DFT results

| Compound | Space group | Functional | Result |
|---|---|---|---|
| Au1 Br2 Rb1 | Pnma | r²SCAN+rVV10 | volumetric mass density 5.57 g/cm³; E_hull (compound itself excluded from the hull) 57 meV atom⁻¹; cohesive energy per atom 2.94 eV per atom |
| Fe1 Re1 Ti2 | Fm-3m | DFT (PBE) | average volume per atom 14.2 A^3/atom |
| Hf1 Lu4 Tl3 | I4/mcm | DFT (r2SCAN) | bulk modulus 73 GPa |
| Bi1 F6 K1 Na2 | Pmn21 | a learned potential, on a structure that the potential relaxed and DFT didn't | MLIP-relaxed volume (no DFT relaxation) 13.47 A^3/atom; ΔE_f with both energy and relaxation from an ML potential instead of DFT -2.717 eV per atom; MLIP energy above competing phases (MLIP-relaxed structure, no DFT relaxation) 55 meV atom⁻¹ |
| B20 NiSi | - | DFT (r2SCAN) | magnetic moment per atom 0.00 Bohr magnetons per atom |
| Si2O3F2 | I-42d | DFT (r2SCAN) | clamped-ion permittivity ε_∞ computed with the r2SCAN functional 1.53 |
| wolframite-type MnMoO4 | - | DFT (PBE) | calculated energy gap 0.79 eV |
| Re6MnFe | Cmcm | DFT (PBEsol) | magnetic moment per atom 0.00 Bohr magnetons per atom |